Simulation summary

Calculations on a V_La⁰ center in LaPtCu₄ (F4̄3m, no. 216) (supercell size: 24 atoms, reference: pure elements) with r²SCAN yield a formation energy of 3.67 eV.